Simulation summary

Fe3CoNi8 (Pmmm)
functional: PBE
net magnetization: 1.21 μB/atom

trigonal ordered CdS0.75Se0.25 (P3m1), pressurized to 3 GPa
functional: PBEsol
atomic volume: 24.5 Å3/atom

Sc2InAlN4 (Pmmm), +1.5% biaxial strain in the (001) plane, other dimensions held
functional: r²SCAN0
calculated bandgap: 3.02 eV

hexagonal VMoS4 (P-6m2), +1.5% biaxial (0001) strain at constant perpendicular cell length
functional: PBE+D3(BJ)
net magnetization: 0.13 μB/atom

tetragonal TaScO4 (P-4m2), pressurized to 3 GPa
functional: r²SCAN
calculated lowest direct bandgap: 3.402 eV

α-Ta2C, +2% (0001) biaxial strain
functional: SevenNet-0 (machine-learned potential)
strain energy: 11.25 meV per atom
mean biaxial stress (tension positive): 6.330 GPa

BiSbSeTe2, two-dimensional structure, under an in-plane biaxial strain of +4%
functional: rVV10
conduction-band effective mass: 0.08 mₑ

hexagonal NbGaC2 (P6_3mc)
functional: PBE
B0: 152 GPa

CoIn2Ni (P4/mmm)
functional: BLYP
remark: doubtful: it includes the strain energy of another functional's geometry
ΔEf: 0.24 eV per atom

monoclinic BiCoTe (P2/m)
functional: PET-MAD-S 1.6 (machine-learned potential)
atomic volume: 22.3 Å3/atom

trigonal MoTiN2 (P3m1)
functional: PBE
mean density of states in a window of roughly ±0.2 eV centred on EF: 0.523 states/eV per atom
degree of spin polarisation around EF: -8.98 %
maximum atom-resolved spin moment: 0.221 Bohr magnetons

wurtzite Si0.5Ge0.5
functional: r²SCAN
atomic volume: 21.3 Å3/atom

Li5SbO5 (C2/m), -3% uniaxial strain along [001]
functional: PBEsol
longest center-to-vertex distance in the Li coordination polyhedron: 2.217 Å
average transverse strain: 0.463 %

orthorhombic Al3Ni3Zr2Hf (Amm2), +2.25% (001) biaxial strain
functional: PBEsol
longest center-to-vertex distance in the Al coordination polyhedron: 3.040 Å
out-of-plane strain normal to (001): -2.001 %

monoclinic MnCoBaF7 (C2)
functional: r²SCAN
net magnetization: 0.00 μB/atom

monoclinic TaHfGe2Si2 (C2)
functional: LDA
mean density of states in a window of roughly ±0.2 eV centred on EF: 0.287 states/eV per atom